Relaxed structures from a DFT study of these cases:
- H2O adsorbed on a full inhibitor layer of pyridine (bound by pyridine → C5H4N* + H*; 2.0 per nm²) on amorphous MoO3 with 4.1 OH per nm² (a model of molybdenum's native oxide)
- the reaction C5H5N* + H2O → C5H5NO + 2 H* at a full inhibitor layer of pyridine (bound by pyridine → C5H4N* + H*; 2.0 per nm²) on amorphous MoO3 with 4.1 OH per nm² (a model of molybdenum's native oxide)

They can include metastable forms and reference structures, such as a clean host or a free molecule. Learned potentials proposed many of the starting structures, and made any amorphous part.

A slab (C15H21Mo24N3O75), relaxed in r2SCAN+rVV10 with the first 43 atoms held:
138
Lattice="13 0 0 -6.5 11.2583 0 0 0 30" pbc="T T F"
O -2.151 4.494 6
O -0.95 9.185 7.229
O 8.567 1.091 7.396
Mo -2.117 4.834 7.626
O -1.539 6.527 7.747
O 6.435 5.624 7.984
O 9.152 5.327 8.115
O -0.499 4.087 8.322
O 10.257 3.019 8.43
O 5.813 8.746 8.506
O 2.169 2.164 8.592
O 3.189 4.625 8.637
Mo -1.074 8.255 8.609
O 0.763 7.199 8.722
Mo 8.963 1.84 8.828
O 2.924 8.847 8.979
O 7.749 3.328 9.081
Mo 7.602 5.463 9.164
O -2.623 8.65 9.317
O 4.824 2.537 9.488
Mo 2.947 3.269 9.6
O 0.022 9.267 9.84
O 9.829 0.616 9.915
O -0.38 1.605 9.937
O 7.693 7.056 9.885
Mo 1.635 8.255 9.87
Mo -0.291 3.282 9.985
O -5.095 9.765 10.029
O 7.378 1.193 10.089
Mo 6.277 8.704 10.109
O -2.503 11.09 10.23
Mo 6.331 2.698 10.397
O 1.331 3.843 10.587
O 6.424 4.612 10.554
O -1.199 6.78 10.633
O 5.244 7.024 10.683
O 5.21 9.742 10.908
Mo -3.538 9.984 10.949
O 9.081 5.018 10.977
O -1.529 3.874 11.064
O 2.178 7.141 11.236
O 3.85 4.557 11.278
O 2.118 9.838 11.312
O 2.901 2.088 11.531
Mo 9.044 0.239 11.661
O 9.085 2.458 11.679
Mo 4.903 5.768 11.907
O -2.751 8.554 11.929
O 5.934 2.349 12.074
Mo 9.731 4.029 12.229
Mo -1.479 7.257 12.276
O 7.177 8.25 12.349
O -4.121 10.913 12.351
O 0.202 7.833 12.644
O 10.358 0.162 12.695
O 7.638 0.507 12.895
O -2.001 5.65 12.904
O 6.131 5.162 13.086
O 3.885 6.669 13.103
Mo 2.563 1.681 13.2
Mo 1.956 7.144 13.191
O 11.166 2.861 13.392
O 0.826 2.144 13.48
O 4.588 0.53 13.576
Mo 6.167 1.29 13.71
O 8.773 4.37 13.673
O 1.388 5.703 13.877
O 3.417 2.89 14.035
Mo 7.156 8.326 14.076
O -1.761 7.914 14.245
H -1.466 5.168 14.407
O 2.19 8.326 14.411
O 6.532 2.816 14.628
Mo -0.775 2.402 14.7
O 5.658 9.127 14.661
O -4.446 9.176 14.692
O 7.373 6.697 14.834
Mo 6.828 4.689 14.917
H -2.019 10.509 14.874
H 2.93 9.789 15.009
O 2.333 0.604 15.059
O 12.161 0.687 15.172
O -1.301 4.659 15.242
O 6.799 0.192 15.319
H 8.792 6.604 15.54
O 3.29 10.426 15.667
O -2.209 10.15 15.769
O 5.491 5.005 15.86
O -3.299 6.471 15.926
O 10.559 2.612 16.026
Mo -2.145 8.143 15.984
H 9.977 1.843 16.063
H 0.125 5.291 16.074
O 0.523 2.884 16.234
O 8.186 4.369 16.232
Mo 5.109 10.191 16.263
Mo 10.048 4.534 16.39
Mo -4.141 10.731 16.388
C 6.792 0.458 16.569
N 1.007 5.1 16.566
H 5.003 1.635 16.696
C 1.335 3.787 16.663
H 2.109 10.776 16.704
H 1.437 7.103 16.755
O -5.875 10.411 16.757
O -0.812 7.719 16.919
C 1.813 6.11 16.952
C 5.818 1.202 17.261
H 2.842 2.44 17.347
C 2.568 3.482 17.267
O -3.631 8.853 17.25
N 1.331 11.207 17.285
O 4.986 8.935 17.38
C 3.021 5.842 17.534
H -4.369 8.272 17.465
O 10.982 0.33 17.722
C 3.388 4.499 17.694
O 2.819 0.385 17.757
H 3.681 6.653 17.806
O -2.553 4.705 18.007
H 0.416 0.305 18.119
H 4.353 4.261 18.124
C 11.59 1.096 18.54
C 7.933 0.067 18.62
C 5.91 1.324 18.625
N -0.062 0.994 18.713
H 2.308 10.869 19.061
H 5.139 1.865 19.162
H 9.862 2.197 19.161
C 6.975 0.742 19.33
C 10.927 2.077 19.306
H 1.72 1.605 19.532
C 0.656 1.791 19.533
C -1.359 2.895 20.144
C 0.032 2.756 20.271
H 7.053 0.821 20.404
H -1.875 3.675 20.688
H 0.61 3.403 20.914

A slab (C15H23Mo24N3O76), relaxed in r2SCAN+rVV10 with the first 43 atoms held:
141
Lattice="13 0 0 -6.5 11.2583 0 0 0 30" pbc="T T F"
O -2.151 4.494 6
O -0.95 9.185 7.229
O 8.567 1.091 7.396
Mo -2.117 4.834 7.626
O -1.539 6.527 7.747
O 6.435 5.624 7.984
O 9.152 5.327 8.115
O -0.499 4.087 8.322
O 10.257 3.019 8.43
O 5.813 8.746 8.506
O 2.169 2.164 8.592
O 3.189 4.625 8.637
Mo -1.074 8.255 8.609
O 0.763 7.199 8.722
Mo 8.963 1.84 8.828
O 2.924 8.847 8.979
O 7.749 3.328 9.081
Mo 7.602 5.463 9.164
O -2.623 8.65 9.317
O 4.824 2.537 9.488
Mo 2.947 3.269 9.6
O 0.022 9.267 9.84
O 9.829 0.616 9.915
O -0.38 1.605 9.937
O 7.693 7.056 9.885
Mo 1.635 8.255 9.87
Mo -0.291 3.282 9.985
O -5.095 9.765 10.029
O 7.378 1.193 10.089
Mo 6.277 8.704 10.109
O -2.503 11.09 10.23
Mo 6.331 2.698 10.397
O 1.331 3.843 10.587
O 6.424 4.612 10.554
O -1.199 6.78 10.633
O 5.244 7.024 10.683
O 5.21 9.742 10.908
Mo -3.538 9.984 10.949
O 9.081 5.018 10.977
O -1.529 3.874 11.064
O 2.178 7.141 11.236
O 3.85 4.557 11.278
O 2.118 9.838 11.312
O 2.887 2.083 11.579
Mo 9.05 0.238 11.656
O 9.069 2.463 11.679
Mo 4.9 5.77 11.907
O -2.744 8.549 11.945
O 5.953 2.371 12.078
Mo 9.727 4.03 12.229
Mo -1.47 7.265 12.273
O -4.129 10.905 12.335
O 7.149 8.232 12.351
O 0.206 7.867 12.626
O 10.363 0.162 12.69
O 7.644 0.498 12.891
O -1.991 5.653 12.905
O 6.129 5.158 13.087
O 3.888 6.678 13.102
Mo 1.966 7.196 13.191
Mo 2.642 1.697 13.29
O 11.138 2.837 13.368
O 4.591 0.583 13.514
O 0.812 2.442 13.542
Mo 6.192 1.297 13.712
O 8.79 4.384 13.687
O 1.386 5.782 13.926
O 3.47 2.931 14.092
Mo 7.132 8.339 14.075
H -1.482 5.149 14.345
O -1.714 7.911 14.268
O 2.22 8.415 14.365
Mo -0.678 2.497 14.61
O 6.577 2.813 14.623
O -4.426 9.135 14.66
O 5.668 9.21 14.654
H -2.016 10.497 14.805
O 2.243 0.599 14.898
Mo 6.804 4.701 14.92
O 7.297 6.717 14.863
H 3.014 10.006 14.942
O 12.144 0.842 15.042
O -1.306 4.633 15.184
O 6.789 0.186 15.314
H 8.751 6.614 15.541
O -2.224 10.17 15.706
O 3.348 10.57 15.667
O 5.455 4.961 15.86
O -3.322 6.474 15.87
H 9.999 1.855 16.012
O 10.559 2.642 16.013
Mo -2.202 8.163 15.973
H 0.091 5.372 16.066
O 0.492 2.962 16.237
O 8.169 4.387 16.233
Mo 10.029 4.532 16.34
Mo 5.138 10.158 16.337
Mo -4.136 10.748 16.33
C 6.8 0.461 16.565
N 0.963 5.184 16.57
H 4.987 1.599 16.713
C 1.297 3.877 16.674
H 1.385 7.19 16.749
O -5.948 10.465 16.693
H 2.156 10.838 16.67
C 1.762 6.199 16.957
O -0.922 7.748 16.997
O -3.717 8.88 17.221
C 5.821 1.188 17.265
C 2.525 3.577 17.283
O 4.876 8.836 17.336
N 1.362 11.239 17.264
H 2.805 2.536 17.359
H -4.465 8.311 17.437
C 2.965 5.938 17.55
O 2.802 0.478 17.646
O 11.073 0.336 17.731
C 3.337 4.599 17.717
H 3.617 6.753 17.829
O -2.552 4.735 17.957
H 0.504 0.363 18.105
H 4.298 4.366 18.157
C 11.678 1.132 18.534
C 7.981 0.112 18.596
C 5.931 1.322 18.628
N 0.024 1.049 18.701
H -1.185 5.574 19.012
H -0.395 6.85 18.992
H 2.375 10.94 19.027
H 9.935 2.216 19.136
H 5.159 1.852 19.174
C 7.019 0.768 19.319
C 11.002 2.117 19.277
H 1.8 1.703 19.497
C 0.735 1.875 19.498
O -0.49 6.037 19.5
C -1.29 2.966 20.093
C 0.103 2.853 20.213
H 7.113 0.855 20.391
H -1.808 3.755 20.624
H 0.67 3.543 20.818

A slab (C15H21Mo24N3O75), relaxed in r2SCAN+rVV10 with the first 43 atoms held:
138
Lattice="13 0 0 -6.5 11.2583 0 0 0 30" pbc="T T F"
O -2.151 4.494 6
O -0.95 9.185 7.229
O 8.567 1.091 7.396
Mo -2.117 4.834 7.626
O -1.539 6.527 7.747
O 6.435 5.624 7.984
O 9.152 5.327 8.115
O -0.499 4.087 8.322
O 10.257 3.019 8.43
O 5.813 8.746 8.506
O 2.169 2.164 8.592
O 3.189 4.625 8.637
Mo -1.074 8.255 8.609
O 0.763 7.199 8.722
Mo 8.963 1.84 8.828
O 2.924 8.847 8.979
O 7.749 3.328 9.081
Mo 7.602 5.463 9.164
O -2.623 8.65 9.317
O 4.824 2.537 9.488
Mo 2.947 3.269 9.6
O 0.022 9.267 9.84
O 9.829 0.616 9.915
O -0.38 1.605 9.937
O 7.693 7.056 9.885
Mo 1.635 8.255 9.87
Mo -0.291 3.282 9.985
O -5.095 9.765 10.029
O 7.378 1.193 10.089
Mo 6.277 8.704 10.109
O -2.503 11.09 10.23
Mo 6.331 2.698 10.397
O 1.331 3.843 10.587
O 6.424 4.612 10.554
O -1.199 6.78 10.633
O 5.244 7.024 10.683
O 5.21 9.742 10.908
Mo -3.538 9.984 10.949
O 9.081 5.018 10.977
O -1.529 3.874 11.064
O 2.178 7.141 11.236
O 3.85 4.557 11.278
O 2.118 9.838 11.312
O 2.884 2.084 11.582
Mo 9.051 0.237 11.656
O 9.072 2.46 11.679
Mo 4.9 5.77 11.908
O -2.749 8.545 11.938
O 5.953 2.373 12.08
Mo 9.725 4.03 12.229
Mo -1.474 7.262 12.274
O -4.128 10.906 12.336
O 7.15 8.232 12.35
O 0.205 7.859 12.628
O 10.365 0.16 12.689
O 7.645 0.501 12.891
O -1.993 5.647 12.906
O 6.126 5.158 13.091
O 3.888 6.679 13.101
Mo 1.965 7.2 13.193
Mo 2.64 1.697 13.292
O 11.134 2.836 13.378
O 4.59 0.586 13.515
O 0.81 2.443 13.551
Mo 6.192 1.3 13.71
O 8.779 4.383 13.679
O 1.396 5.791 13.948
O 3.469 2.932 14.094
Mo 7.133 8.337 14.074
O -1.728 7.915 14.252
H -1.471 5.147 14.358
O 2.228 8.428 14.356
Mo -0.682 2.498 14.617
O 6.58 2.812 14.628
O -4.433 9.143 14.659
O 5.662 9.2 14.655
H -2.025 10.508 14.796
O 2.242 0.601 14.901
Mo 6.816 4.7 14.923
O 7.31 6.716 14.86
H 3.009 9.999 14.942
O 12.142 0.841 15.05
O -1.291 4.633 15.195
O 6.79 0.183 15.312
H 8.768 6.613 15.534
O -2.226 10.179 15.698
O 3.347 10.566 15.664
O 5.467 4.966 15.864
O -3.31 6.479 15.88
H 10.005 1.864 16.021
O 10.571 2.646 16.032
Mo -2.189 8.17 15.966
H 0.079 5.364 16.108
O 8.181 4.39 16.238
O 0.498 2.954 16.25
Mo 5.137 10.153 16.33
Mo -4.134 10.746 16.33
Mo 10.043 4.541 16.364
C 6.803 0.462 16.561
N 0.956 5.176 16.606
H 4.987 1.595 16.707
C 1.302 3.868 16.684
O -5.948 10.459 16.693
H 2.161 10.843 16.665
H 1.367 7.182 16.803
C 1.756 6.192 16.991
O -0.89 7.761 16.955
O -3.707 8.879 17.22
C 5.823 1.19 17.261
H 2.828 2.529 17.333
C 2.541 3.57 17.273
O 4.871 8.842 17.342
N 1.368 11.246 17.26
H -4.451 8.301 17.422
C 2.97 5.931 17.562
O 11.069 0.339 17.727
O 2.8 0.474 17.65
C 3.353 4.592 17.706
H 3.624 6.747 17.835
O -2.541 4.743 17.973
H 0.498 0.338 18.091
H 4.324 4.359 18.126
C 11.682 1.129 18.523
C 7.99 0.127 18.591
C 5.937 1.333 18.622
N 0.028 1.028 18.693
H 2.386 10.959 19.021
H 9.956 2.248 19.11
H 5.165 1.864 19.166
C 7.029 0.786 19.312
C 11.019 2.128 19.262
H 1.81 1.649 19.498
C 0.747 1.837 19.497
C -1.264 2.961 20.083
C 0.124 2.818 20.218
H 7.127 0.881 20.384
H -1.779 3.756 20.608
H 0.704 3.474 20.849

A slab (C10H18Mo24N2O75), relaxed in r2SCAN+rVV10 with the first 43 atoms held:
129
Lattice="13 0 0 -6.5 11.2583 0 0 0 30" pbc="T T F"
O -2.151 4.494 6
O -0.95 9.185 7.229
O 8.567 1.091 7.396
Mo -2.117 4.834 7.626
O -1.539 6.527 7.747
O 6.435 5.624 7.984
O 9.152 5.327 8.115
O -0.499 4.087 8.322
O 10.257 3.019 8.43
O 5.813 8.746 8.506
O 2.169 2.164 8.592
O 3.189 4.625 8.637
Mo -1.074 8.255 8.609
O 0.763 7.199 8.722
Mo 8.963 1.84 8.828
O 2.924 8.847 8.979
O 7.749 3.328 9.081
Mo 7.602 5.463 9.164
O -2.623 8.65 9.317
O 4.824 2.537 9.488
Mo 2.947 3.269 9.6
O 0.022 9.267 9.84
O 9.829 0.616 9.915
O -0.38 1.605 9.937
O 7.693 7.056 9.885
Mo 1.635 8.255 9.87
Mo -0.291 3.282 9.985
O -5.095 9.765 10.029
O 7.378 1.193 10.089
Mo 6.277 8.704 10.109
O -2.503 11.09 10.23
Mo 6.331 2.698 10.397
O 1.331 3.843 10.587
O 6.424 4.612 10.554
O -1.199 6.78 10.633
O 5.244 7.024 10.683
O 5.21 9.742 10.908
Mo -3.538 9.984 10.949
O 9.081 5.018 10.977
O -1.529 3.874 11.064
O 2.178 7.141 11.236
O 3.85 4.557 11.278
O 2.118 9.838 11.312
O 2.916 2.082 11.537
Mo 9.053 0.234 11.651
O 9.062 2.455 11.689
Mo 4.899 5.771 11.908
O -2.737 8.559 11.945
O 5.94 2.358 12.081
Mo 9.736 4.026 12.226
Mo -1.469 7.263 12.269
O -4.129 10.913 12.332
O 7.142 8.213 12.359
O 0.195 7.864 12.632
O 10.365 0.15 12.701
O 7.679 0.48 12.948
O -1.985 5.647 12.892
O 6.129 5.151 13.087
O 3.89 6.679 13.111
Mo 1.971 7.188 13.206
Mo 2.708 1.686 13.258
O 11.19 2.851 13.308
O 4.617 0.522 13.471
O 0.898 2.533 13.507
Mo 6.199 1.306 13.695
O 8.827 4.384 13.702
O 1.376 5.777 13.939
O 3.589 2.888 14.057
Mo 7.116 8.339 14.082
H -1.486 5.166 14.323
O -1.76 7.876 14.268
O 2.159 8.414 14.374
Mo -0.604 2.53 14.54
H 3.497 10.993 14.538
O 6.633 2.789 14.603
O 5.662 9.241 14.618
O -4.429 9.131 14.655
H -2.166 10.407 14.692
O 2.235 0.617 14.887
O 12.286 0.86 14.911
Mo 6.801 4.695 14.921
O 7.267 6.716 14.888
O -1.305 4.644 15.158
H 0.997 10.761 15.311
O 6.697 0.05 15.4
O 3.46 10.996 15.513
H 8.732 6.576 15.618
O -2.213 10.164 15.644
H -0.544 10.775 15.761
H 10.095 1.745 15.938
O 10.58 2.592 15.901
O 5.444 4.904 15.856
O -3.341 6.434 15.942
Mo -2.244 8.135 15.971
H 0.099 5.387 16.068
O 0.497 2.978 16.216
O 8.168 4.356 16.223
Mo 10.026 4.45 16.286
Mo 5.109 10.284 16.269
Mo -4.185 10.767 16.309
N 0.958 5.193 16.592
C 1.293 3.883 16.688
O -5.964 10.45 16.662
H 1.382 7.199 16.8
C 1.752 6.204 17.002
O -0.945 7.761 16.972
O -3.74 8.891 17.21
O 4.673 8.976 17.223
C 2.497 3.571 17.335
H 2.77 2.529 17.429
H -4.494 8.33 17.424
O 2.862 0.455 17.599
C 2.944 5.932 17.614
O 11.312 0.498 17.685
C 3.305 4.59 17.787
O -2.49 4.531 17.903
H 3.59 6.746 17.91
H 11.344 2.847 18.258
H 4.25 4.345 18.254
C 12.115 0.973 18.557
N -0.979 2.31 18.802
H 6.649 10.453 19.143
C 0.067 0.258 19.309
C -0.193 2.979 19.669
H -0.38 4.042 19.734
C 0.882 0.926 20.191
C 0.763 2.31 20.381
H 1.634 0.372 20.739
H 1.405 2.848 21.062

A molecule (C5H5NO), relaxed in r2SCAN+rVV10:
12
C5H5NO
C -0.973 0.835 0.528
C 0.084 0.4 1.364
C 1.028 -0.418 0.826
N 0.944 -0.797 -0.472
C -0.068 -0.415 -1.374
C -1.054 0.452 -0.777
H -1.735 1.488 0.94
H 0.151 0.701 2.398
H 1.872 -0.801 1.384
H -1.857 0.779 -1.422
H 1.646 -1.404 -0.87
O -0.038 -0.821 -2.526
